When Mg2CuO3 (Immm) is calculated with GGA-PBE, the formation enthalpy is -1.67 eV per atom. We ran GGA-PBEsol on Ti4Co3Ni5Sn4 (P-43m) (remark: doubtful: it includes the strain energy of another functional's geometry) and found that its formation enthalpy is -0.39 eV per atom. When TaMoTe4 (P-6m2) is calculated with GGA-PBE (remark: doubtful: it includes the strain energy of another functional's geometry), the formation enthalpy is -0.26 eV per atom. We ran SevenNet-0 (machine-learned potential) on MoAs (molybdenum monoarsenide) (I41md) and found that its formation enthalpy is -0.16 eV per atom. We ran r²SCAN on MoVS4 (P-6m2) (remark: doubtful: it includes the strain energy of another functional's geometry) and found that its formation enthalpy is -1.03 eV per atom. When ordered Sn0.5Ge0.5O (Cmc21) is calculated with GGA-PBE (remark: doubtful: it includes the strain energy of another functional's geometry), the formation enthalpy is -1.07 eV per atom. We ran GGA-PBE on Pb2HfZrO6 (I4/m) and found that its formation enthalpy is -2.53 eV per atom. When K4PbCS (R3m) is calculated with r²SCAN (remark: doubtful: it includes the strain energy of another functional's geometry), the formation enthalpy is -0.07 eV per atom.